DFT results

| Formula | System | Method | Remark | Diffusion barrier of the Zn_IrV_Ir pair along [-101] [eV] | Diffusion barrier of the Zn_IrV_Ir pair along [1-21] [eV] |
|---|---|---|---|---|---|
| Zn diffusion along the Ir(111)/Ti-terminated TiN(111) coincidence interface | matched at 16:13 surface cells, rotated by 13.9°, TiN strained by 0.8% and 0.8% | RPBE | the same calculation in r2SCAN missed its lab check; an idealized interface; metastable, as the host can rebuild around the defect | 2.33 | 2.33 |